First-principles data

## fluorinated monoclinic ZrO₂(1̄11) surface at a F coverage of 18.0 nm⁻², reaction Zr* + 4 F* + 2 Zn(C2H5)2(g) → Zr vacancy + ZrF2(C2H5)2(g) + 2 ZnF(C2H5)(g) at a top Zr atom (originally bonded to already come out onto the surface, 6.4 Å from its site, and has 6 F), rebuilt surface geometry, in-plane cell area 1.33 nm²
ωB97M-V//r2SCAN+rVV10 results
remark: r2SCAN+rVV10 missed its lab check on which materials etch; the surface has many rebuilt forms, and lower ones may exist; the surface is metastable, as it has a lower form
energy of the overall reaction per atom removed: 4.94 eV

## α-AlF₃(011̄2) with an added AlF₃ monomer, reaction Al* + 3 F* + 2 CO(g) → AlF3(CO)2(g) at the added Al atom (originally bonded to 5 F), simulation cell with a 1.92 nm² cross-section parallel to the surface
ωB97M-V//r2SCAN+rVV10 results
remark: not checked against measurements
energy of the overall reaction per atom removed: 2.35 eV

## HfF₄(100), reaction Hf* + 4 F* + 2 Si(CH3)3(OCH3)(g) → Hf vacancy + HfF2(OCH3)2(g) + 2 SiF(CH3)3(g) at a top Hf atom (originally bonded to 6 F), simulation cell with a 1.52 nm² cross-section parallel to the surface
ωB97M-V//r2SCAN+rVV10 results
remark: r2SCAN+rVV10 missed its lab check on which materials etch
energy of the overall reaction per atom removed: 3.40 eV

## InF3(01-12), reaction In* + 3 F* + 3 Hacac(g) → In vacancy + In(acac)3(g) + 3 HF(g) at a top In atom (originally bonded to 6 F), 1.17 nm² cell
rev-vdW-DF2//r2SCAN+rVV10 results
remark: r2SCAN+rVV10 missed its lab check on which materials etch
energy of the overall reaction per atom removed: 3.03 eV

## (1̄11)-oriented β-ZrF₄ surface, reaction Zr* + 4 F* + 2 Al(CH3)3(g) → Zr vacancy + ZrF2(CH3)2(g) + 2 AlF(CH3)2(g) at a top Zr atom (originally bonded to 6 F), simulation cell with a 1.80 nm² cross-section parallel to the surface
HSE06-D3(BJ)//r2SCAN+rVV10 results
remark: r2SCAN+rVV10 missed its lab check on which materials etch
energy of the overall reaction per atom removed: 2.96 eV

## GaF₃(011̄2) (6-fold coordinated site), reaction Ga* + 3 F* + 2 Hhfac(g) → Ga vacancy + GaF(hfac)2(g) + 2 HF(g) at a top Ga atom (originally bonded to 6 F), simulation cell with a 2.01 nm² cross-section parallel to the surface
rev-vdW-DF2//r2SCAN+rVV10 results
remark: r2SCAN+rVV10 missed its lab check on which materials etch
energy of the overall reaction per atom removed: 2.84 eV

## clean β-Ga₂O₃(010) surface, reaction Ga* + 3 HCl(g) + 2 CO(g) → Ga vacancy holding 3 H + GaCl3(CO)2(g) at a top Ga atom (originally bonded to 3 O), simulation cell with a 1.37 nm² cross-section parallel to the surface
HSE06-D3(BJ)//r2SCAN+rVV10 results
remark: not checked against measurements; the surface is metastable, as it has a lower form
energy of the overall reaction per atom removed: -4.53 eV

## fluorinated hexagonal wurtzite (P6_3mc) ZnO(101̄0) with 11.9 F/nm², reaction Zn* + 2 F* + N2H4(g) → Zn vacancy + ZnF2(N2H4)(g) at a top Zn atom (originally bonded to 4 F and 1 O), simulation cell with a 1.34 nm² cross-section parallel to the surface
rev-vdW-DF2//r2SCAN+rVV10 results
remark: not checked against measurements; the surface is metastable, as it has a lower form
energy of the overall reaction per atom removed: 1.28 eV

## HfF₄ bulk phase (C2/c), etch reaction HfF4(s) + HCl(g) → HfF3Cl(g) + HF(g)
r2SCAN+rVV10 results
energy of the overall reaction per atom removed: 2.91 eV

## LiF bulk phase (Fm-3m), etch reaction LiF(s) + 2 PMe3(g) → LiF(PMe3)2(g)
rev-vdW-DF2//r2SCAN+rVV10 results
remark: only r2SCAN+rVV10 has a lab check's verdict
energy of the overall reaction per atom removed: 1.47 eV

## bare a-Al₂O₃, reaction Al* + 3 Hacnac(g) → Al vacancy holding 3 H + Al(acnac)3(g) (acnac = 4-iminopent-2-en-2-olate) at a top Al atom (originally bonded to 3 O), simulation cell with a 1.11 nm² cross-section parallel to the surface
rev-vdW-DF2//r2SCAN+rVV10 results
remark: r2SCAN+rVV10 missed its lab check on which materials etch; one patch of a glass that a learned potential made
energy of the overall reaction per atom removed: -2.79 eV

## bare a-HfO₂, reaction Hf* + 4 CH3COOH(g) → Hf vacancy holding 4 H + Hf(CH3COO)4(g) at a top Hf atom (originally bonded to 5 O), simulation cell with a 1.19 nm² cross-section parallel to the surface
RPBE//r2SCAN+rVV10 results
remark: r2SCAN+rVV10 missed its lab check on which materials etch; one patch of a glass that a learned potential made
energy of the overall reaction per atom removed: -2.43 eV

## fluorinated anatase TiO₂(101) at 10.3 F/nm², reaction Ti* + 4 F* + CH4(g) → Ti vacancy + TiF3(CH3)(g) + HF(g) at a top Ti atom (originally bonded to 4 O and 2 F), simulation cell with a 1.16 nm² cross-section parallel to the surface
ωB97M-V//r2SCAN+rVV10 results
remark: r2SCAN+rVV10 missed its lab check on which materials etch
energy of the overall reaction per atom removed: 5.53 eV

## NiCl₂(101̄4), reaction Ni* + 2 Cl* + 2 CF3COOH(g) → Ni vacancy + Ni(CF3COO)2(g) + 2 HCl(g) at a top Ni atom (originally bonded to 5 Cl), simulation cell with a 1.44 nm² cross-section parallel to the surface
HSE06-D3(BJ)//r2SCAN+rVV10 results
remark: r2SCAN+rVV10 missed its lab check on which materials etch; another spin state is close in energy
energy of the overall reaction per atom removed: 3.75 eV

## (100) crystal face of the δ form of ZnCl₂, reaction Zn* + 2 Cl* + CH3CN(g) → Zn vacancy + ZnCl2(CH3CN)(g) at a top Zn atom (originally bonded to 4 Cl), simulation cell with a 1.82 nm² cross-section parallel to the surface
HSE06-D3(BJ)//r2SCAN+rVV10 results
remark: not checked against measurements
energy of the overall reaction per atom removed: 1.98 eV

## fluorine-terminated bixbyite-type In₂O₃(111) with a F surface density of 3.4 nm⁻², reaction In* + 3 F* + 2 Sn(acac)2(g) → In vacancy + InF(acac)2(g) + 2 SnF(acac)(g) at a top In atom (originally bonded to 3 O and 3 F), simulation cell with a 1.78 nm² cross-section parallel to the surface
rev-vdW-DF2//r2SCAN+rVV10 results
remark: r2SCAN+rVV10 missed its lab check on which materials etch
energy of the overall reaction per atom removed: 3.97 eV

## LaF₃ bulk phase (P-3c1), etch reaction LaF3(s) + 2 THF(g) → LaF3(THF)2(g)
HSE06-D3(BJ)//r2SCAN+rVV10 results
remark: only r2SCAN+rVV10 has a lab check's verdict
energy of the overall reaction per atom removed: 2.55 eV

## MgCl₂(101̄4), reaction Mg* + 2 Cl* + 2 HCOOH(g) → Mg vacancy + Mg(HCOO)2(g) + 2 HCl(g) at a top Mg atom (originally bonded to 5 Cl), simulation cell with a 1.56 nm² cross-section parallel to the surface
r2SCAN+rVV10 results
remark: this method missed its lab check on which materials etch
energy of the overall reaction per atom removed: 2.91 eV

## CoCl₂ bulk phase (R-3m), etch reaction CoCl2(s) + 2 H2(g) → CoH2(g) + 2 HCl(g)
r2SCAN+rVV10 results
energy of the overall reaction per atom removed: 5.67 eV

## SnF₄(001), reaction Sn* + 4 F* + 2 HNMe2(g) → Sn vacancy + SnF2(NMe2)2(g) + 2 HF(g) at a top Sn atom (originally bonded to 6 F), simulation cell with a 1.65 nm² cross-section parallel to the surface
ωB97M-V//r2SCAN+rVV10 results
remark: r2SCAN+rVV10 missed its lab check on which materials etch
energy of the overall reaction per atom removed: 5.03 eV

## SrF₂ bulk phase (Fm-3m), etch reaction SrF2(s) + H2(g) → SrHF(g) + HF(g)
ωB97M-V//r2SCAN+rVV10 results
remark: only r2SCAN+rVV10 has a lab check's verdict
energy of the overall reaction per atom removed: 6.76 eV